Calculated properties

At the DFT (r2SCAN) level, a perfect crystal of bcc Mo (tension normal to (321) at 0 K, lateral lattice fixed, no shear, smallest cell so no slip is possible, tensile stress positive) shows a tensile stress at 0% strain of -0.1 GPa, a tensile stress at 3% strain of 11.5 GPa, a tensile stress at 6% strain of 20.7 GPa, a tensile stress at 9% strain of 27.9 GPa, a tensile stress at 12% strain of 33.3 GPa and a tensile stress at 15% strain of 37.1 GPa.
According to DFT (r2SCAN), the bcc W Σ9(114)[1-10] symmetric tilt grain boundary containing interstitial C (C at one atom per 0.21 nm² of GB, loading along the GB normal at 0 K, no Poisson relaxation, 34-site bicrystal cell, narrowest dimension 4.5 Å, GB separation 13 Å, strain from clean bicrystal length L$_{0}$, σ > 0 in tension) has a tensile stress at 16.5% strain of 42.9 GPa.
According to RPBE, fcc Cu Σ5(210)[001] STGB (Pb on a host site at the boundary) (Pb at one atom per 0.14 nm² of GB, loading along the GB normal at 0 K, no Poisson relaxation, 30-site bicrystal cell, narrowest dimension 3.6 Å, GB separation 12 Å, strain from clean bicrystal length L$_{0}$, σ > 0 in tension) (remark: not fully relaxed) has a tensile stress at 21.75% strain of 4.2 GPa, a tensile stress at 22.5% strain of 4.5 GPa and a tensile stress at 24% strain of 4.6 GPa.